r2SCAN meta-GGA run on aluminum phosphite (Al2(HPO3)3) [P6_3/m, #176], (11-22) face, H-terminated, with 2 O (out of PO3), Al2HPO2 (out of Al2HP2O2), O, P (out of Al2HP2O2), PO (out of PO3), H and 2 O beneath finished: surface relaxation Δz of the outer H atoms (relative to the slab center, outward positive) = 0.16 angstrom
r2SCAN meta-GGA run on scandium arsenate (ScAsO4) [Cmcm, #63], (001) face, terminated by a half-occupied layer of Sc, with O beneath finished: surface relaxation Δz of the outer Sc atoms (relative to the slab center, outward positive) = -0.40 angstrom
r²SCAN+rVV10 run on SnPtSe4 [C2/m, #12], (100) face, Se-terminated, with Se and PtSn beneath finished: surface relaxation Δz of the outer Se atoms (relative to the slab center, outward positive) = 0.00 angstrom
r²SCAN+rVV10 run on SnPbTe2 [R-3m, #166], (0001) face, terminated by a half-occupied layer of Sn, with Te beneath finished: surface relaxation Δz of the outer Sn atoms (relative to the slab center, outward positive) = -0.37 angstrom
r2SCAN meta-GGA run on C14 Laves phase Mg2Ba, (10-10) face, Ba2Mg-terminated, with 2 Mg beneath finished: surface relaxation Δz of the outer Mg atoms (relative to the slab center, outward positive) = -0.14 angstrom, surface relaxation Δz of the outer Ba atoms (relative to the slab center, outward positive) = 0.04 angstrom
r2SCAN meta-GGA run on CaPtF6 [R-3], (01-12) surface, ending in F over 2 F finished: surface relaxation Δz of the outer F atoms (relative to the slab center, outward positive) = -0.02 angstrom
r²SCAN+rVV10 run on vacancy-ordered double perovskite cesium chloroplatinate [Fm-3m, #225], (331) face, terminated by 2 Cl, with CsCl beneath finished: surface relaxation Δz of the outer Cl atoms (relative to the slab center, outward positive) = -0.04 angstrom
r2SCAN meta-GGA run on Sc11Si10 [I4/mmm], (110) surface, ending in half a plane of Si over 2 Si and ScSi2 finished: surface relaxation Δz of the outer Si atoms (relative to the slab center, outward positive) = -0.02 angstrom